First-principles data

| compound | space group | system | functional | remark | result |
|---|---|---|---|---|---|
| Cl-terminated (-111) surface of monoclinic HfO2 with 9.2 Cl atoms per nm² | - | ligand transfer Cl* + Hhfac → hfac* + HCl, which hands hfac to a top Hf atom (originally bonded to 4 O and 3 Cl), lateral cell area of 1.31 nm² | rev-vdW-DF2//r²SCAN+rVV10 | not checked against measurements; a far lower form of the product probably exists; includes the strain of a crowded layer | overall reaction energy, separated reactants to separated products 0.40 eV; E(adsorbed products) − E(separated reactants) 0.21 eV; energy change on desorption of the gaseous product 0.19 eV |
| iridium oxide (IrO2) | #136 | oxygen-site gallium | r2SCAN meta-GGA | not checked against measurements | heat of solution of gallium (references: bulk Ga, O2) 4.15 eV |